The reaction O-H* + Ru(EtCp)2 → O-Ru(EtCp)* + EtCpH (Ru(EtCp)2 = bis(ethylcyclopentadienyl)ruthenium) at a full inhibitor layer of butyl(dimethylamino)dimethylsilane (bound by SiMe2(nBu)(NMe2) + H* → SiC6H15* + C2H7N; 2.1 per nm²), less one molecule per cell, on amorphous SiO2 with 4.1 OH/nm² (1.45 nm² supercell, gas pressure 10 Pa) was studied in transition-state theory on rev-vdW-DF2//r2SCAN+rVV10 (remark: not checked against measurements; an unconfirmed saddle; one patch of a glass that a learned potential made; the slab has a lower form; with estimated vibrations), where its Arrhenius activation energy of the reaction from the adsorbed state (250 °C) equals 1.95 eV, its log10 of the rate constant of the reaction from the adsorbed state in s⁻¹ (250 °C) equals -6.8, its log10 of the reverse rate constant in s⁻¹ (250 °C) equals 8.5 and its log10 of the reaction probability per collision (250 °C) equals -19.9.
The reaction Hf(NMe2)4 → C8H23HfN4* + H* (by C-H scission; Hf(NMe2)4 = tetrakis(dimethylamido)hafnium) at a full inhibitor layer of methoxytrimethylsilane (bound by SiMe3(OMe) → SiC4H11O* + ½ H2; 2.5 per nm²) on clean Ru(0001) (1.57 nm² supercell, gas pressure 10 Pa) was studied in transition-state theory on optB88-vdW//r2SCAN+rVV10 (remark: not checked against measurements; with estimated vibrations), where its Arrhenius activation energy of the reaction from the adsorbed state (250 °C) equals 0.81 eV, its log10 of the rate constant of the reaction from the adsorbed state in s⁻¹ (250 °C) equals 0.8, its log10 of the reverse rate constant in s⁻¹ (250 °C) equals 9.0 and its log10 of the reaction probability per collision (250 °C) equals -10.8.
Within transition-state theory on optB88-vdW//r2SCAN+rVV10, the reaction O-H* + Hf(NMe2)4 → O-Hf(NMe2)3* + HNMe2 (Hf(NMe2)4 = tetrakis(dimethylamido)hafnium) at a full inhibitor layer of (dimethylamino)trimethylsilane (bound by SiMe3(NMe2) + H* → SiC3H9* + C2H7N; 2.0 per nm²) on (0001) surface of β-Si3N4 with 6.0 OH and 6.0 NH groups per square nanometre (1.50 nm² supercell, gas pressure 10 Pa) (remark: not checked against measurements; from a constrained structure, not a true saddle; the slab has a lower form; with estimated vibrations) is found to have a Arrhenius activation energy of the reaction from the adsorbed state (250 °C) of 1.13 eV, a log10 of the rate constant of the reaction from the adsorbed state in s⁻¹ (250 °C) of 1.5, a log10 of the reverse rate constant in s⁻¹ (250 °C) of 11.8 and a log10 of the reaction probability per collision (250 °C) of -11.8.
Within transition-state theory on r2SCAN+rVV10, the reaction Si(nPr)Cl3 → SiC3H7* + Cl* + Cl* + Cl* (Si(nPr)Cl3 = trichloro(propyl)silane) on clean W(110) (1.13 nm² supercell, gas pressure 10 Pa) (remark: this method missed its lab check on sticking probabilities; a higher saddle may lie on the way; an approximate top, which may be no true saddle; with estimated vibrations) is found to have a Arrhenius activation energy of the reaction from the adsorbed state (250 °C) of 0.17 eV, a log10 of the prefactor of the reaction from the adsorbed state in s⁻¹ (250 °C) of 12.2, a log10 of the rate constant of the reaction from the adsorbed state in s⁻¹ (250 °C) of 10.5, a log10 of the reverse rate constant in s⁻¹ (250 °C) of -34.7 and a log10 of the reaction probability per collision (250 °C) of 0.0.